Formula, Symmetry, System, Method, Remark, Softest optical mode frequency at q = 0 (negative if unstable) [cm-1]
TiCo2Al2, I4/mmm, under 2 GPa pressure, HSE06, doubtful: it relaxed to a cell whose proportions differ from the given one's by over 8%, 170.1